{"formula": "O vacancy near the SiO2/4H-SiC(1-100) interface", "case": "at a depth of 4.4 Å in amorphous SiO2 from interface 1, 2-fold coordinated by Si", "xc": "r2SCAN", "remark": "one site in one model; the same calculation in HSE06 missed its lab check", "U_eff (q = +1) [eV]": -0.97}
{"formula": "amorphous indium gallium oxide (In:Ga = 1:5 in atomic ratio) with interstitial oxygen", "case": "site where it relaxes to a peroxide ion at charge 0, O bonded to Ga (1.87, 2.12 Å) and its partner O to Ga (1.89 Å)", "xc": "HSE06", "remark": "a learned potential made the glass; not checked against measurements, and a related check on crystals missed; a single hole may be bound too weakly; one site in one model; includes a lasting rearrangement of the glass", "effective electron–electron correlation energy U [eV]": -0.51}
{"formula": "Si vacancy near the interface in a Hf0.5Zr0.5O2/SiO2/Si(001) stack", "case": "1.7 Å inside the Si from Si/SiO2 interface 1 (top (001) face of Si), site with 4 bonds to Si", "xc": "r2SCAN", "remark": "one site in one model; a nearby site is lower; a lower state of another sort isn't counted; the defect moves or rebonds away from this site; includes a wider rearrangement of the stack; the same calculation in HSE06 missed its lab check", "U_eff (q = 0) [eV]": 1.45}
{"formula": "O interstitial near the amorphous Al2O3/amorphous InGaZnO4 interface", "case": "on the a-Al2O3 side, 5.0 Å from interface 2, bonds: 1 O at charge +2, 3 Al at charge -2", "xc": "TASK", "remark": "one site in one model; not converged with the cell's size; its depth differs with its charge; the same calculation in HSE06 missed its lab check", "U_eff (q = +1) [eV]": -0.17, "U_eff (q = 0) [eV]": 0.97, "U_eff (q = -1) [eV]": -0.02}